Simulation summary

compound & symmetry & functional & electronic density of states near the Fermi level (within about 0.4 eV) [states/eV per atom] \\
\hline
CaY2Ag2Au & I4mm & optB86b-vdW & 0.698 \\